Simulation summary

ωB97M-V//r²SCAN+rVV10 run on amorphous HfO2 with 6.7 OH nm⁻² after the reaction O-H* + MoO2Br2 → O-MoO2Br* + HBr, reaction MoO2Br* + H2 → MoHO2* + HBr, 1.19 nm² cell (remark: not checked against measurements; one patch of a glass that a learned potential made) finished: activation barrier (from the adsorbed state) = 1.47 eV, transition-state energy (relative to the separated reactants) = 1.31 eV, reaction energy (from the separated reactants to the adsorbed products) = 1.26 eV, reaction energy (from the separated reactants to the separated products) = 1.33 eV, desorption energy of the gaseous product = 0.06 eV